Calculated properties

DFT (r2SCAN) run on amorphous InGaZnO4, O atom (bonded to 1 In, 1 Ga and 2 Zn at 1.91 to 2.26 Å), defect-free, quenched sample 2 (remark: such values missed their lab check; a learned potential made the glass) finished: quadrupole coupling C_Q of ¹⁷O = -2.41 MHz, field-gradient asymmetry η = 0.51